First-principles data

| compound | space group | case | theory | remark | smallest-magnitude principal component of A(²⁷Al) [MHz] | principal ²⁷Al hyperfine coupling of second-largest magnitude [MHz] | largest-magnitude principal value of the ²⁷Al hyperfine tensor [MHz] |
|---|---|---|---|---|---|---|---|
| wurtzite AlN | P63mc | Zn on Al's site, charge +1, spin 1, about Cs symmetry, nucleus: Al with 4 N at 1.87 to 1.93 Å, 1.93 Å from the atom with the most spin | HSE06 | the isotropic part lacks core polarization | -8.60 | -10.8 | -10.8 |